Cu0.254Rh0.746 (Fm-3m, #225), statistically disordered mixed crystal; r2SCAN; formation enthalpy: 0.05 eV atom⁻¹
Ba2BiInS5 (Cmc21), Co on In's site; r2SCAN+rVV10 with HSE06 band edges (remark: further charges may be stable); (+1/0) donor level above the valence band: 0.19 eV; (+1/0) donor level below the conduction band: 2.09 eV; (0/-1) acceptor level above the valence band: 0.78 eV; (0/-1) acceptor level below the conduction band: 1.50 eV
Y4C7 (P21/c), C vacancy, site 2a at 0 0 0, in the growth that favours it most; r2SCAN with HSE06 band edges; formation energy (charge +3, Fermi level at VBM): -0.64 eV; formation energy (charge +2, Fermi level at VBM): -0.61 eV; formation energy (charge +1, Fermi level at VBM): -0.32 eV; formation energy (charge 0, Fermi level at VBM): -0.01 eV
Sc5Se7 (C2/m, #12), (001) surface plane, terminated by Sc over Se; r2SCAN; electron work function: 4.09 eV
Ba2TeF2 (I4/mmm), (001) surface, ending in half a plane of Te over Ba; r2SCAN+rVV10; Te surface-atom displacement along the outward normal, referenced to the slab center: -0.48 Å
C4H4BrN2NaO3 (C2/c, #15), hole trapped by its own lattice distortion; r2SCAN+rVV10; EST: 0.91 eV; energy level above the valence band maximum: 2.27 eV; distortion energy E_dist: 1.36 eV
Ca3Al3NbSi2O14 (P321), Ca migration by the interstitial mechanism, charge: 2, path: the easiest; r2SCAN on a learned potential's paths; migration energy barrier: 0.43 eV
Ta2V0.5Fe0.5O6 (P42/mnm), random alloy; r2SCAN+U; average sphere-integrated spin moment magnitude per Fe atom: 3.48 Bohr magnetons; average sphere-integrated spin moment magnitude per V atom: 2.15 Bohr magnetons
Nb5O9Sr2 (P4/mmm, #123), (001) surface plane, terminated by Sr over O; r2SCAN; electron work function: 1.35 eV
strontium orthoborate (R-3c, #167); r2SCAN; formation enthalpy: -3.10 eV atom⁻¹
B2K2O6Zr (R-3m, #166), potassium-site barium; r2SCAN with HSE06 band edges; emission linewidth at room temperature for hole capture by the 0 charge state: 0.77 eV
BaS2Zn (Pnma, #62), (101) surface plane, terminated by Zn over Ba, from the bulk band edges; r2SCAN+rVV10; electron affinity: 2.75 eV
C40 tantalum disilicide (P6222, #180), Mn in dilute solid solution; r2SCAN (remark: it replaces Ta); solution enthalpy at the solid solubility limit: 0.92 eV; ΔV: -4.7 Å³ per solute atom; solute magnetic moment: 2.6 Bohr magnetons
MgS4Yb2 thiospinel, (111) surface plane, terminated by half a layer of Yb over Mg; r2SCAN; local moment on the ytterbium atoms nearest the surface: 0.44 Bohr magnetons
alpha-Bi2O3 (P21/c), (010) surface, ending in O over Bi, from the bulk band edges; HSE06; electron affinity: 2.30 eV
Ru2Sn3 (P-4c2), (102) surface, ending in half a plane of Sn over Sn and Sn; r2SCAN; average surface formation energy: 1.33 J m-2; average of the principal surface stresses (mean of both faces, tension positive): 1.5 N/m
m-hafnium oxide, hafnium-site titanium next to a hafnium vacancy; HSE06 (remark: some electrons of Ti_Hf–v_Hf(-5) may be the host's own; Ti_Hf–v_Hf(-5) may not be converged; Ti_Hf–v_Hf can rearrange into a lower defect; v_Hf(-4) may not be converged); binding energy of the complex for EF at the CBM (isolated defects minus complex): -0.96 eV
Ca2GaAlO5 (Ima2, #46), statistically disordered mixed crystal; r2SCAN; formation enthalpy: -2.97 eV atom⁻¹
L12-ordered Au3Cu, (100) surface plane, terminated by 2 Au over CuAu and, on the other side, terminated by CuAu over 2 Au; r2SCAN; average surface formation energy: 1.18 J m-2; average of the principal surface stresses (mean of both faces, tension positive): 2.2 N/m
Ga3AlSb4 (P-43m), Sb on Ga's site; r2SCAN+rVV10 with HSE06 band edges (remark: further charges may be stable); number of unpaired electrons in the +2 charge state: 0.00; number of unpaired electrons in the +1 charge state: 1; number of unpaired electrons in the 0 charge state: 0.00
NiSi3Sr (I4mm, #107), (101) surface plane, terminated by half a layer of Sr over Si and Ni and, on the other side, terminated by half a layer of Sr over Si and Si; r2SCAN; average surface formation energy: 1.08 J m-2; average of the principal surface stresses (mean of both faces, tension positive): 1.8 N/m
Na2Nb2(P2O7)3 (P63/m), (0001) surface, ending in half a plane of Na over Nb; r2SCAN; calculated Eg,surf: 2.04 eV
ordered Cd0.5Zn0.5Te (Cm, #8), tellurium-site fluorine, 2a position with (x, y, z) = (0.05, 0, 0.7); HSE06; (+1/-1) transition level above the valence band: 1.19 eV; (+1/-1) transition level below the conduction band: 0.65 eV
CaGe2MgO6 (C2/c, #15), germanium vacancy; r2SCAN with HSE06 band edges; number of unpaired electrons in the +2 charge state: 0.00; number of unpaired electrons in the +1 charge state: 1; number of unpaired electrons in the 0 charge state: 2; number of unpaired electrons in the -1 charge state: 1; number of unpaired electrons in the -2 charge state: 0.00; number of unpaired electrons in the -3 charge state: 1